Calculated properties

Calculations on ordered Cd0.5Zn0.5O (Pmc21) (ε_[100] = +1.5%, uniaxial) with PW91 yield a calculated band gap of 0.20 eV. Experiment gives unstrained TiO2 (anatase, I41/amd) a hole mass of 0.8 m_e (298 K). Calculations on rutile (titanium(IV) oxide) (ε_[001] = -1.6%, uniaxial) with r2SCAN yield a hole mass (harmonic mean over directions) of 3.511 m_e, an energy relative to the unstrained cell of 3.500 meV/atom and a uniaxial stress, positive in tension of -6.808 GPa. With PBE, we obtain for a sheet of Re3Te2Se2Br (+1% biaxial strain in its plane) an electron affinity of 4.99 eV. With LDA, we obtain for RuCo2Cu (Cm) (ε_biax = +1.5% in the (100) plane) a density of states within about 0.2 eV of the Fermi level of 1.458 states/eV per atom, a mean Fermi velocity of 2.098 10⁵ m/s, a spin polarisation near the Fermi level of -26.14 % and a largest spin moment on one atom of 1.469 μB.